Simulation summary

At the HSE06 ΔSCF on r²SCAN+rVV10 geometries level, a Ta atom (bonded to 4 N, and to O of the surface) of intact adsorbed Ta(NtBu)(NMe2)3 on hydroxylated α-Al2O3 (0001) facet with bridge-bonded OH at a surface concentration of 15.3/nm² (θ = 0.73 nm⁻²) (remark: not checked against measurements; less sure for a transition metal in a compound) shows a core-level Ta 4f7/2 binding-energy shift (relative to Ta bonded to 4 N in gaseous Ta(NtBu)(NMe2)3) of -0.46 eV.
According to PBEsol ΔSCF on r²SCAN+rVV10 geometries, a surface Ta atom (bonded to 3 N, and to O of the adsorbate; level with the adsorbate-free surface's top heavy atom) beside reacted EtOH (split into C2H5O (on Ta) and H (on Ta)) on bare θ-TaN(0001), ending in Ta (θ = 1.12 nm⁻²) (remark: its lab check passed, but had no case like this; the surface is metastable, as it has a lower form; other products may be lower) has a core-level Ta 4f7/2 binding-energy shift (relative to the substrate's own line) of -0.45 eV.
At the RPBE ΔSCF on r²SCAN+rVV10 geometries level, a Ta atom (bonded to 5 N) of intact adsorbed Ta(NMe2)5 on clean (001)-oriented C54 TiSi2 surface (θ = 0.64 nm⁻²) (remark: not checked against measurements; the thin slab distorts; the surface is metastable, as it has a lower form; at best metastable, as a reacted form is lower; a charge-transfer final state, so the main line may lie higher; less sure for a transition metal in a compound) shows a core-level Ta 4f7/2 binding-energy shift (relative to Ta bonded to 5 N in gaseous Ta(NMe2)5, after adding the adsorbate-free surface's work function) of -0.69 eV.
According to r²SCAN ΔSCF on r²SCAN+rVV10 geometries, a Ta atom (in C8H19N2Ta; bonded to 2 N, and to 3 O of the surface) of the adsorbed product of the step O-H* + O-Ta(NtBu)(NEt2)2* → (O)2Ta(NtBu)(NEt2)* + HNEt2 (earlier: Ta(NtBu)(NEt2)3 binds at O-H and loses NEt2 as HNEt2) on amorphous InGaZnO4 with 6.9 OH per nm² (coverage 0.86 per nm²) (remark: not checked against measurements; one small patch, and a learned potential made the glass; the surface is metastable, as it has a lower form; the product may have lower forms; less sure for a transition metal in a compound) has a core-level Ta 4f7/2 binding-energy shift (relative to Ta bonded to 4 N in gaseous Ta(NtBu)(NEt2)3) of -0.04 eV, an initial-state part of the Ta 4f7/2 shift (relative to Ta bonded to 4 N in gaseous Ta(NtBu)(NEt2)3) of 0.56 eV and a final-state (screening) part of the Ta 4f7/2 shift (relative to Ta bonded to 4 N in gaseous Ta(NtBu)(NEt2)3) of -0.60 eV.
According to HSE06 ΔSCF on r²SCAN+rVV10 geometries, a Ta atom (in C8H24N4Ta; bonded to 4 N, and to O of the surface) of the adsorbed product of the step O-H* + Ta(NMe2)5 → O-Ta(NMe2)4* + HNMe2 on hydroxylated anatase TiO2(001) at a terminal OH coverage of 4.7 nm⁻² (θ = 0.78 nm⁻²) (remark: not checked against measurements; the real surface's full reconstruction is left out; the product may have lower forms; less sure for a transition metal in a compound) has a core-level Ta 4f7/2 binding-energy shift (relative to Ta bonded to 5 N in gaseous Ta(NMe2)5) of 1.08 eV.
At the PBEsol ΔSCF on r²SCAN+rVV10 geometries level, a Ta atom (bonded to 5 Cl, and to O of the surface) of intact adsorbed TaCl5 on bare (-111) surface of monoclinic HfO2 (θ = 0.76 nm⁻²) (remark: not checked against measurements; less sure for a transition metal in a compound) shows a core-level Ta 4f7/2 binding-energy shift (relative to Ta bonded to 5 Cl in gaseous TaCl5) of -1.80 eV.